First-principles data

crystal  system  theory  remark  Ir 4f7/2 core-level binding energy relative to EF (calibrated against one experimental peak) [eV]  Ir 4f7/2 BE shift from the substrate signal [eV]  Ir 4f7/2 CLS in the initial-state approximation, relative to the substrate peak [eV]  core-hole screening contribution to the Ir 4f7/2 BE shift relative to the substrate signal [eV]
bare (111)-oriented iridium surface  surface Ir atom (bonded to H and 9 Ir; level with the adsorbate-free surface's top heavy atom; one of 2 alike) beside reacted SiH3(NMe2) (split into C2H6NSi (on Ir) and 3 × H (on Ir)), coverage 0.98 per nm²  r2SCAN ΔSCF on r2SCAN+rVV10 geometries  its lab check passed, but had no case like this; other products may be lower  60.35  -0.46  -0.47  0.01